Computed values

PtNi₃ (space group Cmcm) was studied in r²SCAN, where its log moment slope with log volume equals 0.80 and its hydrostatic bulk modulus equals 210 GPa. Within r²SCAN+rVV10 shifted to the HSE06 gap, InKP₂S₇ (space group C2) is found to have a refractive index at 589 nm (perpendicular to the ab plane) of 2.30, a refractive index at 589 nm (along b) of 2.35 and a refractive index at 589 nm (along a) of 2.38. GaZnON (space group Pca2₁) was studied in r²SCAN, where its bulk modulus equals 170 GPa. Within r²SCAN, EuCu2Ge2 (space group I4/mmm) is found to have a reflectance (450 nm) of 40 %, a reflectance (550 nm) of 45 %, a reflectance (633 nm) of 45 % and a reflectance (650 nm) of 43 %. Within r²SCAN, Mg2MnPd3 (space group C2/m) is found to have a mean Bader charge (Mg) of 1.58 e, a mean Bader charge (Mn) of 0.73 e and a mean Bader charge (Pd) of -1.30 e. Li₂U₃O₁₅P₂ (space group I4₁/amd) was studied in r²SCAN, where its electron density of states mass equals 38 m_e, its effective density of conduction states at 300 K equals 5.9e+21 per cm³, its distance to the next conduction band equals 0.00 eV, its hole mass equals 17 m_e, its hole density of states mass equals 17 m_e and its effective density of valence states at 300 K equals 1.7e+21 per cm³. Within r²SCAN, ordered Fe₃Ge₀.₅Si₀.₅ (space group P4/mmm) is found to have a colour CIELAB (L*) of 78, a colour CIELAB (a*) of 0.00, a colour CIELAB (b*) of 2 and a colour CIELAB (C*) of 2. MnNi₂Ge (space group P4/mmm) was studied in r²SCAN, where its plasma frequency equals 3.66 eV, its rms Fermi velocity equals 3.77 ×10⁵ m/s, its resistivity times mean free path equals 15.5 ×10⁻¹⁶ Ω m², its lowest plasma frequency equals 2.62 eV, its highest plasma frequency equals 5.13 eV and its resistivity times mean free path along best axis equals 8.53 ×10⁻¹⁶ Ω m². Li5CrBr4Cl4 (space group Cmmm) was studied in HSE, where its sizes of the largest moments within atomic spheres (Cr) equals 2.84 μB. Within r²SCAN+rVV10, In₂CuSe₃S (space group P1) is found to have a reflectance (450 nm) of 29 %, a reflectance (550 nm) of 19 %, a reflectance (633 nm) of 15 % and a reflectance (650 nm) of 15 %. Within r²SCAN, MoTaTi (space group C2/m) is found to have an energy of formation of -0.1 eV per atom. Within r²SCAN+U, MnIrO4 (space group P21/c) is found to have an energy of formation of -1.4 eV per atom. Within r²SCAN+U+rVV10 shifted to the HSE06 gap, MnHgCl₆ (space group R3̄m) is found to have a calculated onset above band gap of 0.14 eV, an onset of direct absorption at 10 per μm of 2.06 eV, a direct absorption at 589 nm of 16 per μm and an efficiency of an ideal solar cell 0.5 μm thick by direct absorption of 21.3 %. lanthanum tungsten nitride (LaWN₃) (space group Pmc2₁) was studied in r²SCAN, where its volume equals 13 Å³ per atom. AlCo₄Sc (space group F4̄3m) was studied in r²SCAN, where its unscreened plasma energy of free electrons equals 3.49 eV, its lowest plasmon equals 15.83 eV, its plasmonic quality −ε1/ε2 at 633 nm equals 0.31, its sunlight absorbed by an opaque piece equals 36 %, its daylight through a 10 nm film equals 24 % and its mean interband ε2 from 800 to 2500 nm equals 53. Within r²SCAN, SbAs₃ (space group Pmmn) is found to have a mean Bader basin volume (Sb) of 26.3 Å³ and a mean Bader basin volume (As) of 23.8 Å³.